DFT results

## CH3C(CH3)OH adsorbed on Rh(111)
rev-vdW-DF2 results
shortest bond from adsorbate C to surface Rh: 2.10 Å
shortest bond from adsorbate O to surface Rh: 2.23 Å
C-C bond length within the adsorbate: 1.52 Å
C-O bond length within the adsorbate: 1.48 Å